1. one Bi atom on free-standing monolayer 1T-SnS2 with one S vacancy in the upper face: HSE06+rVV10 on r²SCAN+rVV10 geometries (remark: the same calculation in r2SCAN+rVV10 missed its lab check; may not be converged) energy relative to the free atom (at the transition state for passing through) -0.08 eV, energy relative to an adatom on the pristine sheet (at the transition state for passing through) 0.83 eV
2. In (single atom) / free-standing pristine 1L 1T-SnS₂: r²SCAN+rVV10 (remark: this method missed its lab check; may not be converged) energy relative to the free atom (at the transition state for passing through) 1.37 eV, energy relative to bulk In (at the transition state for passing through) 4.01 eV